Calculated properties

Compound; Space group; System; Method; Remark; Result
B1 MgO; -; N-H pair (N_O–H_i), lowest-energy configuration for each charge state; DD-r²SCAN; "the pair may not be bound; not checked against measurements"; "(0/2−) thermodynamic transition level above the valence band edge 7.60 eV; pressure derivative of the (0/-2) level position above the valence-band maximum 37 meV/GPa; d[E_C − ε(0/-2)]/dP 27 meV/GPa"
amorphous Si3N4 with one added Zn atom; -; ground-state site in each structural model, averaged over models; r²SCAN+rVV10 on r²SCAN geometries; "not checked against measurements; a learned potential made the glass; the guest binds to a flaw of the glass in some cells; a charge between them is left out, as it didn't stay on the guest"; (2+/0) thermodynamic transition level above the valence band edge 1.30 eV
ordered Hf0.5Zr0.5O2; P2_1; As substituting for O (As_O), ordered alloy, lattice site 2a, coordination shell Zr ×2, Hf ×1, O ×1 at avg. 2.21 Å; DFT-HSE06; "the host's gap may be too narrow; not checked against measurements"; "(5+/3+) thermodynamic transition level above the valence band edge 2.29 eV; (5+/3+) thermodynamic transition level below the conduction band edge 3.45 eV; (3+/+) thermodynamic transition level above the valence band edge 2.66 eV; (3+/+) thermodynamic transition level below the conduction band edge 3.09 eV"
diamond (C); -; Al-As pair (Al_C–As_C), lowest-energy configuration for each charge state; DD-r²SCAN; the pair may not be bound; "(+/0) thermodynamic transition level above the valence band edge 1.27 eV; pressure derivative of the (+1/0) level position above the valence-band maximum 9 meV/GPa; d[E_C − ε(+1/0)]/dP -4 meV/GPa"
wurtzite ZnO; P6_3mc; N-vacancy pair (N_O–V_Zn), lowest-energy configuration for each charge state; DD-r²SCAN; not checked against measurements; "(+/2−) thermodynamic transition level above the valence band edge 2.16 eV; pressure derivative of the (+1/-2) level position above the valence-band maximum -21 meV/GPa; d[E_C − ε(+1/-2)]/dP 37 meV/GPa"
4H-SiC; -; B interstitial defect (B_i), spin state with total moment 0 μB for defect charge +1 and 1 μB for defect charge 0, metastable form of the defect at charge +1; DFT-HSE06; one charge is never the lowest (negative U); "(+/0) thermodynamic transition level above the valence band edge 2.04 eV; (+/0) thermodynamic transition level below the conduction band edge 1.10 eV"
Zn on Mo's site in free-standing monolayer 2H-MoTe2; -; -; r²SCAN+rVV10 with spin–orbit coupling; such values missed their lab check; "(+/0) thermodynamic transition level above the valence band edge -0.03 eV; (+/0) thermodynamic transition level below the conduction band edge 1.06 eV; Fermi-level position of the +1/0 charge-state transition, with the vacuum level as zero -4.97 eV; (0/−) thermodynamic transition level above the valence band edge 0.57 eV; (0/−) thermodynamic transition level below the conduction band edge 0.46 eV; Fermi-level position of the 0/-1 charge-state transition, with the vacuum level as zero -4.37 eV"
an adatom of Y on free-standing monolayer 2H-MoSe2; -; -; rev-vdW-DF2; such values missed their lab check; "(2+/+) thermodynamic transition level above the valence band edge -0.11 eV; (2+/+) thermodynamic transition level below the conduction band edge 1.61 eV; Fermi-level position of the +2/+1 charge-state transition, with the vacuum level as zero -5.65 eV"
Ga1 In1 O4 Zn1; P2/m; W substituting for Ga (W_Ga), cation-ordered phase, lowest-total-energy configuration at each defect charge; DFT-r2SCAN; "one charge would lose its carrier to a band; not checked against measurements"; "(2+/+) thermodynamic transition level above the valence band edge 2.15 eV; pressure derivative of the (+2/+1) level position above the valence-band maximum -16 meV/GPa; d[E_C − ε(+2/+1)]/dP 35 meV/GPa"
monoclinic HfO2; -; Al-vacancy pair (Al_Hf–V_O), lowest-energy configuration for each charge state; DD-r²SCAN; not checked against measurements; "(+/0) thermodynamic transition level above the valence band edge 4.70 eV; pressure derivative of the (+1/0) level position above the valence-band maximum 8 meV/GPa; d[E_C − ε(+1/0)]/dP 0 meV/GPa"
alpha-GaN; -; O-H pair (O_N–H_i), lowest-energy configuration for each charge state; DFT-HSE06; "the pair may not be bound; not checked against measurements"; "(2+/0) thermodynamic transition level above the valence band edge 2.10 eV; pressure derivative of the (+2/0) level position above the valence-band maximum -5 meV/GPa; d[E_C − ε(+2/0)]/dP 43 meV/GPa"
rhombohedral AlF3; -; W substituting for Al (W_Al); DFT-HSE06; "spin-orbit coupling matters here, and is left out; less sure for a partly filled d or f shell; the carriers may be the host's own; a charge may not be stable; the host's gap may be too narrow"; "(3+/2+) thermodynamic transition level above the valence band edge 1.63 eV; (3+/2+) thermodynamic transition level below the conduction band edge 8.91 eV"
C on B's site beside C on N's site in free-standing monolayer h-BN; -; -; r²SCAN+rVV10 with spin–orbit coupling; "the electrons may not be bound; such values missed their lab check"; "(0/−) thermodynamic transition level above the valence band edge 5.37 eV; Fermi-level position of the 0/-1 charge-state transition, with the vacuum level as zero -0.67 eV"
2H-WSe2; -; C substituting for W (C_W); DFT-HSE06; -; "(0/−) thermodynamic transition level above the valence band edge 0.64 eV; (0/−) thermodynamic transition level below the conduction band edge 0.88 eV"
α-Ga2O3; -; P interstitial defect (P_i); DD-RSH-CAM; "a lower state may be missing; the host's gap may be too wide; this method missed its lab check"; "(3+/+) thermodynamic transition level above the valence band edge 4.94 eV; (3+/+) thermodynamic transition level below the conduction band edge 0.96 eV; (+/−) thermodynamic transition level above the valence band edge 5.63 eV; (+/−) thermodynamic transition level below the conduction band edge 0.28 eV"
Dy2 O3; Ia-3; Mo interstitial defect (Mo_i); DFT-HSE06; "a lower state may be missing; less sure for a partly filled d or f shell; the host's gap may be too narrow; this method missed its lab check"; "(3+/2+) thermodynamic transition level above the valence band edge 2.83 eV; (3+/2+) thermodynamic transition level below the conduction band edge 2.64 eV; (2+/+) thermodynamic transition level above the valence band edge 3.18 eV; (2+/+) thermodynamic transition level below the conduction band edge 2.29 eV; (+/0) thermodynamic transition level above the valence band edge 4.25 eV; (+/0) thermodynamic transition level below the conduction band edge 1.22 eV"
alpha-GeTe; -; Ti interstitial defect (Ti_i); r²SCAN+rVV10 with HSE06 band edges; "a lower state may be missing; spin-orbit coupling matters here, and is left out; less sure for a partly filled d or f shell; this method missed its lab check"; "(2+/+) thermodynamic transition level above the valence band edge 0.47 eV; (2+/+) thermodynamic transition level below the conduction band edge 0.25 eV"
beta-Si3N4; P6_3/m; Ge substituting for N (Ge_N), lowest-energy configuration for each charge state; DFT-r2SCAN; "its two charges lie on unlike sites or axes; one charge would lose its carrier to a band; not checked against measurements"; "(3+/+) thermodynamic transition level above the valence band edge -0.05 eV; pressure derivative of the (+3/+1) level position above the valence-band maximum 39 meV/GPa; d[E_C − ε(+3/+1)]/dP -24 meV/GPa"
N substituting for Si in free-standing monolayer WSi2N4; -; -; DFT-HSE06; such values missed their lab check; "(0/−) thermodynamic transition level above the valence band edge 0.85 eV; (0/−) thermodynamic transition level below the conduction band edge 1.79 eV; Fermi-level position of the 0/-1 charge-state transition, with the vacuum level as zero -4.63 eV"
Ti adatom adsorbed above the outer Se atomic plane of free-standing monolayer Janus 2H-MoSSe; -; -; r²SCAN+rVV10; such values missed their lab check; "(2+/+) thermodynamic transition level above the valence band edge -0.11 eV; (2+/+) thermodynamic transition level below the conduction band edge 1.78 eV; Fermi-level position of the +2/+1 charge-state transition, with the vacuum level as zero -5.99 eV"
Nb on Mo's site in free-standing monolayer MoS2 (2H) under 2% biaxial compression; -; -; rev-vdW-DF2; such values missed their lab check; "(0/−) thermodynamic transition level above the valence band edge 0.47 eV; (0/−) thermodynamic transition level below the conduction band edge 1.34 eV; Fermi-level position of the 0/-1 charge-state transition, with the vacuum level as zero -5.59 eV"
wurtzite CdSe; -; C interstitial defect (C_i); r²SCAN+rVV10 with HSE06 band edges; "a lower state may be missing; spin-orbit coupling matters here, and is left out; a charge may not be stable"; "(3+/2+) thermodynamic transition level above the valence band edge 0.14 eV; (3+/2+) thermodynamic transition level below the conduction band edge 1.44 eV; (2+/+) thermodynamic transition level above the valence band edge 0.32 eV; (2+/+) thermodynamic transition level below the conduction band edge 1.26 eV"
tungstenite (WS2); P6_3/mmc; F substituting for S (F_S); G0W0@r²SCAN + r²SCAN+rVV10 relaxation energies; "not converged with the cell's size; not checked against measurements"; "(+/0) thermodynamic transition level above the valence band edge 0.76 eV; (0/−) thermodynamic transition level above the valence band edge 1.37 eV"
α-CaF2; -; Ta interstitial defect (Ta_i); DD-RSH-CAM; "a lower state may be missing; spin-orbit coupling matters here, and is left out; less sure for a partly filled d or f shell; the host's gap may be too wide; this method missed its lab check"; "(4+/3+) thermodynamic transition level above the valence band edge 6.75 eV; (4+/3+) thermodynamic transition level below the conduction band edge 6.59 eV; (3+/2+) thermodynamic transition level above the valence band edge 9.10 eV; (3+/2+) thermodynamic transition level below the conduction band edge 4.24 eV; (2+/+) thermodynamic transition level above the valence band edge 10.11 eV; (2+/+) thermodynamic transition level below the conduction band edge 3.23 eV"